Hg2Ge2P3As (space group C2, no. 5) by DFT-PBEsol → mean nearest-neighbour (NN) distance of mercury for a coordination number of 4 2.560 Å
Mo4BSi (101) surface (space group P4/mcc, no. 124), 9.2 Å film by optB88-vdW → workfunction 4.2 eV
Ti2FeAl3 (10-10) surface (space group P6_3/mmc, no. 194), 13.1 Å film by MACE-MPA-0 (machine-learned potential) → surface energy per unit area 1.6 J/m2
PdAu4In2 (space group Cmmm, no. 65), Cd_In center, 1 in 8 by DFT-r2SCAN → a 7.757 Å, lattice parameter b 8.664 Å, c-axis lattice parameter 4.015 Å, mean dopant-site bond length (CN = 10) 2.922 Å, relative change in volume per atom -0.240 %
Al2CS (110) surface (space group I-42d, no. 122), 8.9 Å film by DFT-HSE06 → ionization energy 5.5 eV
MgLi2SiSe2S2 (space group C2, no. 5) by TASK (remark: doubtful) → effective mass of electrons 0.70 m0
ScCu2Si (001) surface (space group Cmcm, no. 63), 12.6 Å film by WC (remark: doubtful: it includes the strain energy of another functional's geometry) → surface energy per unit area 2.1 J/m2
MgRh4In3 (space group I4/mmm, no. 139) by r²SCAN+SOC → heat of formation -0.6 eV per atom
Li2MgSnS4 (space group Pc, no. 7) by r²SCAN+D3(BJ) (remark: doubtful: it includes the strain energy of another functional's geometry) → heat of formation -1.3 eV per atom
AgS2 (space group Cc, no. 9), Ag_S (q = 0) center (site 4 of 4), 36-atom cell, S-rich by r²SCAN+D4 → defect formation energy 1.9 eV
Cs2PdH4 (space group I4/mmm, no. 139) by AM05 → arithmetic mean of the Voigt and Reuss shear moduli 4.81 GPa, Young's modulus (Voigt–Reuss–Hill average) 12.58 GPa, elastic stiffness constant C11 15.10 GPa, elastic stiffness constant C12 8.20 GPa, elastic stiffness constant C13 7.39 GPa, elastic stiffness constant C33 22.79 GPa
Ru2Ir3Zn (110) surface (space group P4/mmm, no. 123), 7.6 Å film by r²SCAN+SOC → calculated energy gap 0.0 eV
Y5Ag (110) surface (space group P4/mmm, no. 123), 5.0 Å film by DFT-PBEsol → surface energy per unit area 1.0 J/m2
AuAg2 (space group I41/amd), neutral Ag-on-Au antisite, 24-atom cell, Ag-rich by DFT-HSE06 (remark: doubtful: it includes the strain energy of another functional's geometry) → defect formation energy 0.0 eV
SrGa2Al (space group Pnma, no. 62) by DFT-r2SCAN → a 7.587 Å, lattice parameter b 4.184 Å, c-axis lattice parameter 11.50 Å, D_calc 4.622 g/cm³, nearest-neighbor distance averaged over all atoms 2.742 Å, smallest interatomic separation 2.549 Å
KTlCu2Cl4 (space group I222, no. 23) by DFT-PBEsol → V/N 26 Å^3/atom
MnPt2Zn8 (010) surface (space group Immm, no. 71), 7.0 Å film by PET-OMat-S (machine-learned potential) (remark: not the ground state) → surface energy per unit area 0.8 J/m2
B2 RhIn, Bi_In center, 1 in 16 by BLYP (remark: doubtful: it includes the strain energy of another functional's geometry) → substitution energy 1.6 eV
FeCo4Al5 (110) surface (space group P4/mmm, no. 123), 4.0 Å film by PBEsol+SOC → workfunction 4.7 eV
Nb8Zr (space group C2/m, no. 12) by DFT-r2SCAN → average DOS within approximately ±0.4 eV of the Fermi level 1.359 states/eV per atom
YSi2 (space group P6/mmm), (10-11) surface, 15.7 Å film by HISS → workfunction 4.1 eV [lab value: YSi2 (phase not stated): work function 3.48 eV (thermionic emission)]
MgLaSn (100) surface (space group I4/mmm, no. 139), 6.8 Å film by DFT-PBEsol (remark: doubtful) → average DOS within approximately ±0.2 eV of the Fermi level 0.955 states/eV per atom
YHf5In8 (space group P4/mbm), far pair by r²SCAN+SOC (remark: doubtful: it includes the strain energy of another functional's geometry) → energy of the pair relative to the two isolated defects 0.008 eV
AlBiS2 (11-20) surface (space group R-3m, no. 166), 7.0 Å film by mBEEF → ionization energy 4.9 eV
Mo3Te4 (space group R-3, no. 148), Bi_Mo center, 1 in 12 by DFT-HSE06 → calculated HOMO-LUMO gap 0.000 eV
Sc2AgAl2 (space group P4/mbm, no. 127), Au_Ag center, 1 in 6 by SevenNet-l3i5 (machine-learned potential) → substitution energy -1.0 eV
Ca2SeTe (space group P4/mmm, no. 123), As_Se center, 10% As by MS-PBEl (remark: doubtful: differences from other cells or methods may come from unequal k-meshes, smearings or other settings) → max. atomic spin moment ms 0.296 μ_B
CsICl6 (space group R-3m) by DFT-PBEsol (remark: without LO-TO splitting) → top zone-centre optical mode 279 cm-1
Hg5ZnSeTe5 (space group P1), Sb substituting for Te (site 4 of 5), 1 in 15 by r²SCAN-L (remark: doubtful: it includes the strain energy of another functional's geometry) → substitution energy 1.0 eV
TlPdF3 (space group Pm-3m), neutral F interstitial, 40-atom cell, from the pure elements by DFT-HSE06 (remark: doubtful: it includes the strain energy of another functional's geometry) → defect formation energy -0.4 eV
La3NPSb (space group P2_1/m, no. 11), Ce_La center (16-fold site), 1 in 12 by DFT-PBEsol → calculated HOMO-LUMO gap 0.000 eV
ScMnS2 (space group P4/mmm, no. 123) by PET-OMat-S (machine-learned potential) → compression modulus 88 GPa